rev-vdW-DF2 gives scission of chemisorbed CH2NC into adsorbed CH2 and adsorbed CN on CsCl-type RuSi(110) with Ru/Si termination (remark: not checked against measurements) a reaction energy at infinite separation of the adsorbed species of 0.35 eV.
r2SCAN+rVV10 predicts that the reaction Zr(NMe2)4 → C8H23N4Zr* + H* (by C-H scission; Zr(NMe2)4 = tetrakis(dimethylamido)zirconium) at a full inhibitor layer of bis(dimethylamino)dimethylsilane (bound by SiMe2(NMe2)2 → SiC4H12N* + C2H6N*; 1.3 per nm²) on bare W(110) slab (1.48 nm² cell) (remark: not checked against measurements; other bonds change too) has a ΔE_rxn (separated reactants → adsorbed products) of -0.35 eV.